Calculated properties

PBE0-D3(BJ) gives gaseous CF2Cl2 a dipole moment of 0.43 D, a HOMO energy of -9.46 eV, a calculated HOMO-LUMO gap of 8.53 eV, a zero-point energy of 34.7 kJ/mol, a standard entropy at 298 K of 301 J/(mol K) and a harmonic wavenumber of the strongest infrared band of 902 cm-1.
r2SCAN+rVV10 gives the ligand transfer F* + Hhfac → hfac* + HF, which hands hfac to a top Hf atom (originally bonded to 6 F) on amorphous-phase HfF₄ (1.39 nm² supercell) (remark: not checked against measurements; one site of one small amorphous model; the product has a lower form) a reaction energy (from the separated reactants to the separated products) of 0.51 eV and a desorption energy of the gaseous product of 0.53 eV.
HSE06 on r2SCAN geometries predicts that an O atom (bonded to 2 In and 1 Ga; 3.66 Å from the defect) at an O vacancy (charge +2; the missing O was bonded to 2 In and 2 Ga; nearest metals In at 2.1 Å, Ga at 2.4 Å, Ga at 2.5 Å, In at 2.5 Å and Ga at 3.6 Å) in amorphous InGaO_x (In/Ga = 1/2) (remark: such values missed their lab check; a learned potential made the glass) has a quadrupole coupling C_Q of ¹⁷O of 3.89 MHz.
transition-state theory on HSE06-D3(BJ)//r2SCAN+rVV10 predicts that the reaction N-H* + N-SiH(NMe2)2* → (N)2SiH(NMe2)* + HNMe2 (later ligand exchange; following N-H* + SiH(NMe2)3 → N-SiH(NMe2)2* + HNMe2; the grafted Si is bonded to one NH of the surface) on β-Si₃N₄(0001) surface with 6.0 NH₂/nm² and 6.0 NH/nm² (1.50 nm² supercell) (remark: r2SCAN+rVV10 missed its lab check on barriers; a lower path may exist; may be largely strain) has a log10 of the rate constant of crossing the barrier in s⁻¹ (100 °C) of -21.0, a log10 of the rate constant of crossing the barrier in s⁻¹ (200 °C) of -14.0, a log10 of the rate constant of crossing the barrier in s⁻¹ (300 °C) of -9.5 and a log10 of the rate constant of crossing the barrier in s⁻¹ (400 °C) of -6.3.
HSE06 ΔSCF on r2SCAN+rVV10 geometries gives a surface O atom (bonded to Ga and In, and to Zn of the adsorbate; 0.1 Å below the adsorbate-free surface's top heavy atom) beside intact adsorbed ZnCl2 on bare amorphous InGaZnO4 (coverage 0.86 per nm²) (remark: its lab check passed, but had no case like this; one small patch, and a learned potential made the glass) a core-level O 1s binding energy (from the vacuum level of the adsorbate-free surface, calibrated to one measured line) of 536.52 eV and a core-level O 1s binding-energy shift (relative to the substrate's own line) of 0.47 eV.
r2SCAN molecular dynamics predicts that one impact of a neutral 25 eV Ar atom on clean Si(100)-p(2×2) asymmetric-dimer surface after addition of 10.2 Cl/nm² (incident along the normal, aimed at a point 0.1 Å from the middle of the widest gap between the top atoms, on a line that passes 0.29 Å from Cl 1.1 Å below the top and 0.60 Å from Si 3.0 Å below the top, slab at 0 K, depths below the host's highest atom, negative above it) (remark: one trajectory, not a mean) has a kinetic energy of the projectile (at 60.1 fs) of 1.07 eV, a kinetic energy of the projectile (at 91.1 fs) of 0.61 eV, a kinetic energy of the projectile (at 164.9 fs) of 0.62 eV, a kinetic energy of the projectile (at 200.9 fs) of 0.62 eV, a kinetic energy of the projectile (at 236.9 fs) of 0.62 eV and a kinetic energy of the projectile (at 308.9 fs) of 0.61 eV.
HSE06 (relaxed in HSE06) + transition-state theory with r2SCAN prefactors gives interstitial H in amorphous Ga2O3 (180-atom sample no. 5) (remark: a learned potential made the glass; the activation energy is too high, to judge by measurements) a log10 of the defect's diffusivity in cm²/s (charge +1, at 100 °C) of -20.0, a log10 of the defect's diffusivity in cm²/s (charge +1, at 200 °C) of -16.0, a log10 of the defect's diffusivity in cm²/s (charge +1, at 300 °C) of -13.4 and a log10 of the defect's diffusivity in cm²/s (charge +1, at 400 °C) of -11.6.
RPBE//rev-vdW-DF2 predicts that the reaction tmm* → CH2C(CH)CH2* + H* on Mo/N-terminated β-Mo2N(001) (tmm: trimethylenemethane) (remark: not checked against measurements; the program warned about an electronic state) has a reaction energy (each species adsorbed separately) of 0.07 eV.
r2SCAN molecular dynamics predicts that the recoil ejection of OH from the surface of hydroxylated α-Al2O3(1-102), with 4.1 terminal OH and 4.1 bridging OH per nm² (individual trajectory after a 6.946 eV surface-normal kick toward the vacuum on OH as a whole, linked to the slab by 1 O–Al bond, its O located 0.75 Å below the uppermost atom, 1.22 nm² cell at 0 K) has a greatest force pulling the OH back of 3.45 eV/Å, a rise of the OH at the greatest force of 0.54 Å, an angle of its flight from the normal (as the OH comes clear) of 3 degrees, a kinetic energy of its lateral motion (as the OH comes clear) of 0.00 eV, a kinetic energy of its rotation and vibration (as the OH comes clear) of 0.02 eV and a kinetic energy of the slab (as the OH comes clear) of 0.25 eV.
DD-PBE0 on HSE06 geometries gives the point defect Cl_N in wurtzite aluminum nitride (charge +1, spin 1/2, about Cs symmetry, nucleus: N with 4 Al at 1.85 to 1.90 Å, 3.21 Å from the atom with the most spin) an isotropic ¹⁴N hyperfine coupling a of 30.8 MHz, an axial ¹⁴N hyperfine coupling b (A∥ = a + 2b) of 2.33 MHz, a quadrupole coupling eQVzz/h of ¹⁴N of -0.25 MHz and a net spin on the atom (in its Voronoi cell) of 0.062 electrons.
rev-vdW-DF2 predicts that SiI adsorbed on Ru/Si-terminated CsCl-type RuSi(110) (remark: this method missed its lab check) has a formation energy (against SiH4(g), HI(g) and H2(g)) of -1.61 eV.
r2SCAN+rVV10//rev-vdW-DF2 predicts that the reaction Al(CH₃)₂ClI* + Cu* → Al(CH₃)ClI* + Cu(CH₃)* on Al-terminated θ-CuAl₂(001) (remark: this method puts whole depositions too far uphill; the surface itself rearranges) has a reaction energy (each species adsorbed separately) of 0.04 eV.
a collision-limit estimate on ωB97M-V//PBE0-D3(BJ) predicts that the gas-phase reaction [PbMe2]2 → 2 PbMe2 (remark: not checked against measurements; at the collision or kT/h limit) has a log10 of an upper bound on the high-pressure rate constant in s⁻¹ (300 °C) of 13.1 and a log10 of an upper bound on the high-pressure rate constant in s⁻¹ (400 °C) of 13.1.
HSE predicts that the point defect As_Hf in baddeleyite-type hafnia (charge 0, spin 1/2, about C1 symmetry, nucleus: As with 3 O at 1.79 to 1.81 Å, part of the defect and with the most spin) (remark: this charge is never the stable one) has a quadrupole coupling eQVzz/h of ⁷⁵As of -83.8 MHz, a field-gradient asymmetry η of 0.19, a net spin on the atom (in its Voronoi cell) of 0.343 electrons, a net s spin on the atom (in its PAW sphere) of 0.209 electrons, a net p spin on the atom (in its PAW sphere) of 0.104 electrons and a net d spin on the atom (in its PAW sphere) of -0.003 electrons.
r2SCAN+rVV10 predicts that wurtzite Zn0.67Mg0.33O with La on 12.5% of the cation sites and compensating vacancies on 6.25% of the cation sites (stress-free, one quasi-random Zn23Mg16La6O48 cell) has an effective coordination number of Zn of 4.0, a mean bond length of Zn of 1.974 Å, an effective coordination number of Mg of 4.2, a mean bond length of Mg of 1.992 Å, an effective coordination number of La of 4.6 and a mean bond length of La of 2.350 Å.
r2SCAN+rVV10 predicts that the reaction MoO2Cl2 → MoOCl2* + O* at a full inhibitor layer of bis(dimethylamino)dimethylsilane (bound by SiMe2(NMe2)2 → SiC6H17N2* + ½ H2; 1.9 per nm²) on clean ruthenium (0001) surface (surface cell area 1.57 nm²) (remark: the inhibitors move aside, over an unknown barrier) has a Bader charge of the reacting Ru atom at the transition state of 0.19 e, a Bader charge of the reacting Mo atom at the transition state of 1.70 e and a Bader charge of the reacting O atom at the transition state of -0.98 e.
transition-state theory on rev-vdW-DF2 with r2SCAN+rVV10's prefactor predicts that a single Cu adatom on bare wurtzite ZnO(10-10) (remark: the same calculation in r2SCAN+rVV10 missed its lab check on barriers) has a rate per path of hopping in the second easiest direction (25 °C) of 0.030 s⁻¹, a rate per path of hopping in the second easiest direction (100 °C) of 21 s⁻¹, a rate per path of hopping in the second easiest direction (250 °C) of 37000 s⁻¹ and a rate per path of hopping in the second easiest direction (400 °C) of 2.4e+06 s⁻¹.
rev-vdW-DF2 predicts that interstitial oxygen just below the palladium (111) surface (O areal density 1.7 nm⁻², energetically preferred site in the top 2.15 Å of the solid) (remark: this method missed its lab check on pure metals) has an absorption energy (O taken from gaseous H2O minus H2, negative if exothermic) of 2.90 eV and an energy relative to O on the surface of 2.00 eV.
r²SCAN predicts that a Ga atom (neighbours O at 1.81, 1.82 and 1.84 Å; nearest metal Ga at 2.75 Å; 2.63 Å from the defect) at an O vacancy (charge +1; the missing O was bonded to 3 Ga; nearest metals Ga at 1.5 Å, Ga at 2.2 Å, Ga at 2.6 Å, Zn at 3.3 Å and Ga at 3.3 Å) in amorphous GaZnO_x (Ga/Zn = 2/1) (remark: not checked against measurements; a learned potential made the glass; this method's Ga and In couplings were 30 to 70% too small in two measured radicals; the isotropic part lacks core polarization; this form is never the stable one in HSE06) has an isotropic ⁶⁹Ga hyperfine coupling of 824 MHz, a principal ⁶⁹Ga hyperfine value (smallest in size) of 765 MHz, a principal ⁶⁹Ga hyperfine value (middle in size) of 768 MHz and a principal ⁶⁹Ga hyperfine value (largest in size) of 939 MHz.
r2SCAN+rVV10//rev-vdW-DF2 predicts that AlH(CH₃)* → AlH* + CH₃* on Al-terminated Al₃Ta(110) (remark: the same calculation in rev-vdW-DF2 missed its lab check; the top lies below the separated reactants or products) has an activation barrier from the adsorbed reactant of 0.90 eV.
r2SCAN+rVV10 + transition-state theory with a kT/h prefactor gives a missing oxygen atom near the interface of o-Hf₀.₅Zr₀.₅O₂(100) on a-Al₂O₃ (0.0 Å into the amorphous Al2O3 from interface 1, total charge 0, reaction: among the atoms of the O vacancy + H2, a step that breaks Al-H and Al-H and forms Zr-H and Hf-H) (remark: one path at one site in one model; a more direct path may be much lower; a higher saddle may be missing; more than one step, with one saddle converged; the products have a lower arrangement; not checked against measurements) a log10 of the zero-point-corrected reverse rate per second (at 125 °C) of 1.8 and a log10 of the zero-point-corrected reverse rate per second (at 400 °C) of 6.5.
HSE06 ΔSCF on r2SCAN geometries predicts that the (Hᵢ + Ga_Hf) complex in HZO (HfZrO₄) [Pc] (polar orthorhombic phase, Hf and Zr in alternate (001) planes, charge 0, atom: O with 1 Hf at 2.05 Å and 2 Zr at 2.06 to 2.18 Å, 1.8 Å from the defect) (remark: such values missed their lab check) has a core-level O 1s binding-energy shift (relative to the same site in the perfect crystal) of -0.41 eV and a core-level O 1s binding-energy shift (relative to the mean over O's sites in the perfect crystal) of -0.16 eV.
r2SCAN+rVV10 on r2SCAN geometries predicts that Sb dissolved interstitially in a-SiCN:H with 39% H (net charge +2, Fermi energy at midgap, cell average over ground-state sites) (remark: not checked against measurements; the glass is a bond-switching model) has a solution energy (against bulk Sb) of 4.27 eV and a solution energy (against a free Sb atom) of 1.48 eV.
PBE0-D3(BJ) gives the gas-phase reaction BiCl2(NiPr2) → BiCl2 + NiPr2 a Bi-N distance to the leaving ligand in the reactant of 2.087 Å, a total Wiberg-Mayer bond order to the leaving ligand of 0.94, a relaxed force constant of the bond that breaks of 245 N/m, a Bader charge on the leaving ligand in the reactant of -0.40 e and an electronic dissociation energy to unrelaxed fragments of 224 kJ/mol.